Computed values

When the v(Mo) defect in BaMo₄O₈(PO₄)₂ (space group I4̄2m) is calculated with r2SCAN with HSE06 band edges, the (2-/3-) defect level above the top of the valence band is 2.55 eV, the (2-/3-) defect level below the bottom of the conduction band is 0.66 eV, the (3-/4-) defect level above the top of the valence band is 3.15 eV and the (3-/4-) defect level below the bottom of the conduction band is 0.06 eV.

When a Si(Zr)-Ga(Zr) pair in baddeleyite (zirconium(IV) oxide) is calculated with PBE0 (remark: the host may rearrange around Ga_Zr–Si_Zr(+1)), the association energy (Ga(Zr)⁰ + Si(Zr)⁺ → (Ga(Zr)-Si(Zr))⁺, isolated defects minus complex) is 0.81 eV.

When an isolated Cu solute atom in LaRu₂As₂ (space group I4/mmm) is calculated with r²SCAN (remark: it replaces Ru; with a chemical potential of 0.0 eV for the replaced atom), the solution energy referenced to the solute's elemental chemical potential is 1.06 eV.

When Mg on Si's site next to vanadium (V, which isn't a vacancy) on Si's site in 4H-SiC (space group P63mc) is calculated with HSE, the association energy (Mg(Si)⁰ + V(Si)⁺ → (Mg(Si)-V(Si))⁺, isolated defects minus complex) is 0.55 eV, the association energy (Mg(Si)⁻ + V(Si)⁺ → (Mg(Si)-V(Si))⁰, isolated defects minus complex) is 0.90 eV, the association energy (Mg(Si)⁻ + V(Si)⁰ → (Mg(Si)-V(Si))⁻, isolated defects minus complex) is 1.27 eV and the association energy (Mg(Si)²⁻ + V(Si)⁰ → (Mg(Si)-V(Si))²⁻, isolated defects minus complex) is 0.39 eV.